Computed values

crystal & system & functional & remark & result \\
\hline
isolated slab with 5 metal-atom layers built from bulk P21/c HfO$_{2}$ in the ($\bar{1}$11) orientation & each surface carrying 1 added H$_{2}$O per 44 Å² & one-shot HSE06 on r2SCAN+rVV10 orbitals and geometries & not checked against measurements & energy with respect to the bulk monoclinic (P21/c) phase and isolated H$_{2}$O at 0 K 178.9 meV per cation \\
unsupported 6-cation-layer ZrO$_{2}$ (010) slab cleaved from the antipolar Pbca phase & Miller indices referred to a 10.1 × 5.3 × 5.1 Å cell, 2 H$_{2}$O adsorbed per 51 Å² surface cell on each side & one-shot HSE06 on r2SCAN+rVV10 orbitals and geometries & not checked against measurements & energy with respect to the bulk monoclinic (P21/c) phase and isolated H$_{2}$O at 0 K 155.6 meV per cation; relative energy of the parent bulk polymorph, referenced to bulk monoclinic P21/c 54.5 meV per cation \\
substrate-free Hf$_{0.5}$Zr$_{0.5}$O$_{2}$ film 6 cation layers thick, cut parallel to the (110) plane of the tetragonal P42/nmc crystal & indexed using lattice parameters 3.6, 3.6 and 5.2 Å, alternating planes of hafnium and zirconium, uptake of 2 H$_{2}$O per 26 Å² cell on each face & r2SCAN on r2SCAN+rVV10 geometries & not checked against measurements; it may have no barrier to the lower form; only metastable & energy with respect to the bulk monoclinic (P21/c) phase and isolated H$_{2}$O at 0 K 40.1 meV per cation \\